DFT results

MACE-MPA-0 (machine-learned potential) predicts that In2PCl [Pmn21] has a frequency of the lowest Γ-point optical mode (negative values denote imaginary frequencies) of 25.91 cm^-1.
GFN1-xTB (tight binding) predicts that a sheet of ordered Mo0.5W0.5S2 (strained +6% along both in-plane axes) has a frequency of the lowest Γ-point optical mode (negative values denote imaginary frequencies) of 103.7 cm^-1.
PBE predicts that Mg5ZnO6 [P2/m, No. 10] (applied [001]–[100] shear of +0.75%) has a frequency of the lowest Γ-point optical mode (negative values denote imaginary frequencies) of 139.3 cm^-1, an ε∞ (isotropic average) of 3.454 and an isotropically averaged refractive index n(λ → ∞) of 1.859.
PET-OMat-S (machine-learned potential) predicts that MoMnAl [I4mm, No. 107] has a frequency of the lowest Γ-point optical mode (negative values denote imaginary frequencies) of 242.0 cm^-1.
PBEsol gives LaSc2N3 [P-3m1, No. 164] a frequency of the lowest Γ-point optical mode (negative values denote imaginary frequencies) of 79.48 cm^-1.
PBE predicts that Hg2ZnS2Se [P3m1] (-3% uniaxial strain along [1-100]) has a frequency of the lowest Γ-point optical mode (negative values denote imaginary frequencies) of 22.02 cm^-1.
SevenNet-l3i5 (machine-learned potential) gives MgPdZn [Imma, No. 74] a frequency of the lowest Γ-point optical mode (negative values denote imaginary frequencies) of 43.03 cm^-1.
PBE gives rutile (TiO2) (+2% axial strain in the [001] direction) a frequency of the lowest Γ-point optical mode (negative values denote imaginary frequencies) of -139.4 cm^-1, an ε∞ (isotropic average) of 8.090 and an isotropically averaged refractive index n(λ → ∞) of 2.844. In the lab, unstrained TiO2 (rutile, P42/mnm) shows an electronic permittivity of 7 (single crystal, direction not clearly stated) and a refractive index of 2.903 (at 589 nm, higher of two principal indices).
MACE-MPA-0 (machine-learned potential) gives Pt2Ni2SiGe3 [Pm] a frequency of the lowest Γ-point optical mode (negative values denote imaginary frequencies) of 73.45 cm^-1.
LDA predicts that ordered MgGe0.5Si0.5N2 [Pc, No. 7] has a frequency of the lowest Γ-point optical mode (negative values denote imaginary frequencies) of 183.7 cm^-1.
PBE gives BeZnSe2 [I-42d, No. 122] a frequency of the lowest Γ-point optical mode (negative values denote imaginary frequencies) of 85.21 cm^-1, an ε∞ (isotropic average) of 6.608, an isotropically averaged refractive index n(λ → ∞) of 2.571 and an extraordinary minus ordinary refractive index of -0.040.
LDA gives SnO [Pmn21, No. 31] (ε_biax = -1.2% in the (010) plane) a frequency of the lowest Γ-point optical mode (negative values denote imaginary frequencies) of 99.07 cm^-1.